First-principles data

AgPbOBr (P4/nmm) by HSE -> calculated smallest direct gap 1.187 eV
GaS (R-3m) by TASK (remark: doubtful) -> mean electron effective mass 0.57 electron masses
Ca2LuSbO6 (No. 12) by mBJ -> mean electron effective mass 0.64 electron masses
B7P2AsSb4 (No. 160) by PET-MAD-S 1.6 (machine-learned potential) -> bulk modulus 125 GPa
Ru3Te2 (No. 155) by GGA-PBEsol -> density of states within about 0.2 eV of the Fermi level 1.301 states/eV per atom
Zn3SSeTe (No. 44), ε_[010] = -1.5%, uniaxial by r²SCAN -> hole mass (harmonic mean over directions) 0.292 m_e, energy relative to the unstrained cell 1.440 meV/atom, uniaxial stress, positive in tension -1.252 GPa
Al2S3 (No. 109) by DD-r2SCANH -> calculated band gap 5.1 eV [experiment: Al2S3 (P61): band gap = 4.1 eV]
C22H2F10O2Se3 (No. 2) by optB86b-vdW -> hole mass (harmonic mean over directions) 7.072 m_e
Li2BeSiTe4 (P1), +4.5% biaxial strain in the (001) plane by PBEsol+D3 -> calculated smallest direct gap 0.529 eV
RaSnCl6 (No. 148) by r2SCANh -> volume 27 Å³ per atom
Zr3VO (No. 63), non-spin-polarized by GGA-PBEsol -> volume 16 Å³ per atom
Fe3Pt2Ni (No. 156) by GGA-PBEsol -> formation energy 0.0 eV per atom
Cr2Mn3Al (No. 123), under 2.5 GPa pressure by r²SCAN -> lattice constant a 2.798 Å, lattice constant c 8.494 Å, density 7.386 g/cm³, mean distance to the nearest neighbour 2.388 Å, shortest distance from Cr to its first shell of neighbours 2.341 Å, longest distance from Cr to its first shell of neighbours 2.443 Å
Cs2UO2Br4 (No. 12) by HSE06+BSE (remark: doubtful) -> binding energy of the lowest direct exciton 1.917 eV, energy of the lowest bright exciton 2.150 eV
BaLi4P2 (No. 166) by HSEsol -> calculated band gap 1.3 eV
Cs2USe4 (I4/mmm) by SevenNet-0 (machine-learned potential) -> elastic constant C44 0.86 GPa, Poisson's ratio (Hill average) 0.378